Calculated properties

An In atom (bonded to 5 O; 3.72 Å from the defect) at an O vacancy holding one H (charge -1; as H on metal; the missing O was bonded to 1 Ga and 3 Zn; nearest metals Zn at 1.8 Å, Zn at 1.9 Å, Zn at 2.0 Å, Ga at 3.0 Å and In at 3.3 Å) in InGaZnO4 with an amorphous structure was studied in HSE06 on r²SCAN geometries (remark: such values missed their lab check, which had only other elements; a learned potential made the glass; it may ionize in a larger cell; metals trap two of the electrons, and in HSE06 such forms are almost never as stable as charge +1; the sign means little, as η is near 1), where its quadrupole coupling C_Q of ¹¹⁵In equals 331 MHz. Within ωB97X-D3(BJ), gaseous HfCl3(OH)⁺ (doublet, cation of: trichloro(hydroxo)hafnium) is found to have a zero-point energy of 0.449 eV, a lowest harmonic wavenumber of 60 cm-1 and a highest harmonic wavenumber of 3906 cm-1. Within harmonic transition-state theory on rev-vdW-DF2, AlF2I(a) → AlF2(a) + I(a) on IrAl(110)-Al/Ir (remark: this method missed its lab check on barriers; a pose with a barely broken bond is lower; DFT didn't follow the whole path) is found to have a log10 of the forward rate constant in s⁻¹ (200 °C) of 12.1, a log10 of the forward rate constant in s⁻¹ (300 °C) of 12.2 and a log10 of the forward rate constant in s⁻¹ (400 °C) of 12.2. Within rev-vdW-DF2, the reaction Ir(MeCp)(cod)* → Ir(cyclo[CCH2CH2CHCHCH2CH2CH])(MeCp)* + H* on Ir(111) precovered with 1.2 (MeCp) per nm² (1.61 nm² cell, cod: 1,5-cyclooctadiene) (remark: the barrier may be too high, as the path starts above the reactants' lowest state) is found to have a C-H distance in the transition state (breaking bond) of 1.34 Å, a magnitude of the transition state's imaginary frequency (rigid slab) of 300 cm-1, a net Bader charge on the adsorbate in the transition state of -0.04 e and a zero-point correction to the forward barrier of -0.24 eV.